[DFT-PBEsol] Be8Se5O3 (Cm): calculated band gap = 1.80 eV
[DFT-HSE06] CaMgGe (Pnma), (100) surface, 18.5 Å film: calculated band gap = 0.43 eV
[DFT-HSE06] ordered K2Na0.5Li0.5P (C2/m): calculated band gap = 1.17 eV
[DFT-HSE06] LaNiSiN (P4/nmm), (1 0 0) facet, 9.5 Å film: calculated band gap = 0.00 eV
[DFT-HSE06] ordered Sr0.5Ca1.5Zn (P4mm), (1 1 0) facet, 5.3 Å film: calculated band gap = 0.00 eV
[DFT (LDA)] La-Pt-Ga compound La2PtGa (P21/m): calculated band gap = 0.00 eV
[HISS] vanadium nitride (V8N) (P42/mnm), (1 0 0) facet, 12.9 Å film: calculated band gap = 0.00 eV
[DFT (LDA)] Ga6Te4SeS (Cm): calculated band gap = 0.86 eV
[DFT-HSE06] cadmium stannate (C2/m), (1 1 0) facet, 12.5 Å film: calculated band gap = 2.21 eV
[DFT-PBEsol] Tb2B2C3 (Cmmm), (100) surface, 5.0 Å film: calculated band gap = 0.00 eV
[HSEsol] Ti2MoGe2Si4 (C222), (0 0 1) facet, 19.6 Å film: calculated band gap = 0.00 eV
[DFT-HSE06] Au-Ag-Zn compound Au5Ag6Zn (Immm), (0 0 1) facet, 6.0 Å film: calculated band gap = 0.00 eV
[DFT-HSE06] yttrium scandium sulfide (Y4ScS4) (I4/m), (1 0 0) facet, 8.4 Å film: calculated band gap = 0.00 eV
[HSE03] Ca-Zr-Ir compound CaZrIr2 (P4/mmm), (1 1 0) facet, 9.1 Å film: calculated band gap = 0.00 eV
[HISS] silver cadmium aluminum selenide (AgCd2AlSe4) (I-42m), (1 0 0) facet, 15.0 Å film: calculated band gap = 2.07 eV
[DFT (LDA)] Ti4CO5 (C2/m), (100) surface, 6.1 Å film: calculated band gap = 0.00 eV
[HISS] Ba4N2HBr (R-3m), (11-20) facet, 6.0 Å film: calculated band gap = 1.62 eV
[DFT-r2SCAN] Zr-Ti-Zn compound Zr2TiZn3 (P4/mmm), (1 0 1) facet, 12.2 Å film: calculated band gap = 0.00 eV
[DFT-r2SCAN] ordered Cs0.5Rb0.5BrF (I4mm), (1 1 0) facet, 11.8 Å film: calculated band gap = 2.84 eV
[SCAN+rVV10] HfS2Br2 (C2/m), nanosheet, 1 layer: calculated band gap = 2.12 eV
[DFT-HSE06] rhodium germanide (Rh5Ge3) (Pbam), (1 0 0) facet, 13.5 Å film: calculated band gap = 0.00 eV [measured: bulk Rh5Ge3 (Pbam): band gap = 0 eV (a metal, no gap)]
[DFT (LDA)] LaSc2Ga2 (I4/mmm): calculated band gap = 0.00 eV
[DFT-r2SCAN] hafnium tantalum carbide (HfTa2C2) (Immm), (0 1 0) facet, 8.6 Å film: calculated band gap = 0.00 eV
[HSEsol] scandium silver carbide (Sc2Ag2C) (R-3m), (11-20) facet, 9.7 Å film: calculated band gap = 0.00 eV